Q: What does r2SCAN+D3(BJ) give for a sheet of ScSbSeTe2 (space group No. 160) (1 monolayer)?
A: The mean nearest-neighbour (NN) spacing is 2.852 Å, the vertical height h between the lowest and highest atoms is 6.959 Å and the a-axis lattice constant is 4.120 Å.

Q: What does DFT (PBEsol) give for the CuMgS2 (100) surface (space group No. 12) (6.7 Å thin film)?
A: The mean nearest-neighbour (NN) spacing is 2.354 Å, the separation of the film's two opposite outermost atomic planes is 5.280 Å and the min. internuclear distance is 2.296 Å.

Task: estimate the DFT (PBE) result for the Ni3Ga4 (001) surface (space group No. 12) (9.3 Å thin film).
Answer: mean nearest-neighbour (NN) spacing 2.410 Å, separation of the film's two opposite outermost atomic planes 7.543 Å and min. internuclear distance 2.380 Å

Q: What does DFT (PBE) give for the YAlGe (100) surface (space group No. 63) (4.1 Å thin film)?
A: The mean nearest-neighbour (NN) spacing is 2.734 Å, the separation of the film's two opposite outermost atomic planes is 1.999 Å and the min. internuclear distance is 2.645 Å.

Task: estimate the DFT (r2SCAN) result for the CdHgS2 (100) surface (space group No. 29) (10.8 Å thin film).
Answer: mean nearest-neighbour (NN) spacing 2.479 Å, separation of the film's two opposite outermost atomic planes 8.991 Å and min. internuclear distance 2.407 Å

Task: estimate the DFT (PBE) result for the HgTe (10-10) surface (space group No. 154) (11.0 Å thin film).
Answer: mean nearest-neighbour (NN) spacing 2.753 Å, separation of the film's two opposite outermost atomic planes 10.46 Å and min. internuclear distance 2.721 Å

Q: What does PBE+D3(BJ) give for a sheet of Td-WTe2 (1 monolayer)?
A: The mean nearest-neighbour (NN) spacing is 2.743 Å, the vertical height h between the lowest and highest atoms is 4.189 Å, the a-axis lattice constant is 3.441 Å and the unit cell dimension b is 6.256 Å.

Task: estimate the DFT (PBEsol) result for the TiO2-II (010) surface (space group No. 60) (8.2 Å thin film).
Answer: mean nearest-neighbour (NN) spacing 1.835 Å, separation of the film's two opposite outermost atomic planes 7.044 Å and min. internuclear distance 1.797 Å